Simulation summary

Crystal	Space group	System	Functional	Result
GaAl5Sb6	Pmm2	-	r2SCAN	volume 29.4 Å³ per atom
ZrCl4	P2/c	+1.2% biaxial strain in the (010) plane	PBE+D3(BJ)	lowest optical-branch frequency at the BZ center (negative for an imaginary mode) 39.71 cm⁻¹; average high-frequency dielectric constant 3.322; static refractive index n(0) averaged over directions 1.823